First-principles data

Q: What does SevenNet-0 (machine-learned potential) give for Mg6SO3Se2 (P1) (+3% biaxial strain in the (100) plane)?
A: The average volume per atom is 19 Å³ per atom.

Task: estimate the DFT-PBEsol result for RaPdCl6 (R-3m).
Answer: average volume per atom 25 Å³ per atom

Task: estimate the DFT-r2SCAN result for CaMg3O4 (Cmmm).
Answer: formation energy -3.0 eV atom⁻¹

Q: What does WC give for TaRu5Si4 (P4/mmm)?
A: The formation energy is -0.6 eV atom⁻¹.

Q: What does N12 give for MgMnAl (Pmmm)?
A: The magnetic moment is 0.6 μ_B/atom.

Task: estimate the DFT-HSE06 result for Al2BN2P (Imm2) (constrained to the Ga2BN2P lattice).
Answer: calculated bandgap energy 1.9 eV

Q: What does DFT-PBEsol give for Ir3Sn2Pb (R32)?
A: The average volume per atom is 20 Å³ per atom.

Task: estimate the DFT-PBEsol result for CaMg2La (Immm).
Answer: length of lattice vector a 5.550 Å, unit-cell parameter b 5.552 Å, c-axis lattice parameter 7.815 Å, density 3.139 g/cc, nearest-neighbor distance averaged over all atoms 3.391 Å and average distance from Mg to its 8 nearest neighbors 3.394 Å

Task: estimate the DFT-HSE06 result for RbScO2 (P63/mmc) (+2% strain along [1-100], no Poisson relaxation) (remark: without LO-TO splitting).
Answer: maximum zone-center phonon frequency (no LO-TO splitting) 599 cm^-1

Task: estimate the rVV10 result for ordered NbOI1.5Br0.5 (P1).
Answer: G_VRH 20.95 GPa, Young's modulus (Voigt–Reuss–Hill average) 52.03 GPa, frequency of the highest optical mode at Γ in the computed cell 399.4 cm^-1, mixing enthalpy with respect to C2 NbOBr2 and C2 NbOI2 -1.602 meV per atom and νH 0.242

Task: estimate the SCAN0 result for TlCu2InCl6 (R-3) (under an applied pressure of 2 GPa).
Answer: calculated minimum direct band gap 4.193 eV

Q: What does GFN1-xTB (tight binding) give for Zr2S (P63/mmc) (+1.5% uniaxial strain along [0001])?
A: The lowest zone-center optical phonon frequency (negative if imaginary) is 39.84 cm^-1.

Task: estimate the DFT-PBEsol result for YHfZr (P3m1).
Answer: orientationally averaged ρλ figure of merit 9.778 10⁻¹⁶ Ω m², bulk resistivity × MFP, basal plane 9.802 10⁻¹⁶ Ω m², ρ0 × λ (∥ c) 9.730 10⁻¹⁶ Ω m², νH 0.318, isotropic aggregate VP 3.700 km s⁻¹ and transverse elastic wave velocity in the polycrystal 1.911 km s⁻¹

Q: What does rVV10 give for ordered Hf0.75Ti0.25Se1.25Te0.75 (P3m1) (under an applied pressure of 2 GPa)?
A: The average DOS within approximately ±0.4 eV of the Fermi level is 0.332 states/eV per atom.

Q: What does DFT-r2SCAN give for AlLa (Pm-3m)?
A: The average volume per atom is 28 Å³ per atom.

Task: estimate the PET-OMAD-S (machine-learned potential) result for TiAuAl (I4mm).
Answer: G_VRH 51.27 GPa, Young's modulus (Voigt–Reuss–Hill average) 135.9 GPa, elastic stiffness constant C11 175.0 GPa, elastic stiffness constant C12 87.60 GPa, elastic stiffness constant C13 118.1 GPa and elastic stiffness constant C33 171.4 GPa

Task: estimate the DFT-HSE06 result for ordered Mg0.2Cd0.8S0.4Se0.6 (Imm2) ((001) in-plane biaxial strain of -1.5%).
Answer: calculated bandgap energy 1.9 eV

Q: What does DFT-HSE06 give for ordered Ga0.25Sc0.25In0.5N (Cm) (+2% biaxial strain parallel to (100), zero out-of-plane strain)?
A: The calculated minimum direct band gap is 2.284 eV, the strain-induced change in total energy is 13.83 meV per atom and the average of the two in-plane principal stresses (tension taken as positive) is 9.210 GPa.

Q: What does DFT-PBEsol give for CsNa2TaS4 (I-42m)?
A: The G_VRH is 8.33 GPa, the Young's modulus (Voigt–Reuss–Hill average) is 22.21 GPa, the elastic stiffness constant C11 is 45.10 GPa, the elastic stiffness constant C12 is 18.85 GPa, the elastic stiffness constant C13 is 12.67 GPa and the elastic stiffness constant C33 is 28.25 GPa.

Q: What does DFT-PBEsol give for HfTaAl2 (P4/mmm)?
A: The elastic stiffness constant C33 is 192.1 GPa, the elastic stiffness constant C44 is 117.6 GPa, the unscreened plasma energy averaged over polarisation directions is 5.975 eV, the ab-plane unscreened plasma frequency is 5.976 eV, the Drude plasma frequency for light polarized along c is 5.975 eV and the orientationally averaged ρλ figure of merit is 9.121 10⁻¹⁶ Ω m².

Q: What does DFT-r2SCAN give for Nb6Pt3CuNi2 (C2/m)?
A: The shortest Ni nearest-neighbour distance is 2.736 Å and the maximum first-shell bond length around nickel is 2.808 Å.

Q: What does HISS give for Pd7Ir (Fm-3m) (remark: without LO-TO splitting)?
A: The maximum zone-center phonon frequency (no LO-TO splitting) is 248 cm^-1.

Q: What does PBEsol+SOC give for GaAlBAs3 (P3m1) (-1.5% biaxial strain in the (0001) plane)?
A: The calculated minimum direct band gap is 0.269 eV.

Q: What does DFT-r2SCAN give for MgPb4Te2S2Se (C2/m)?
A: The formation energy is -0.7 eV atom⁻¹.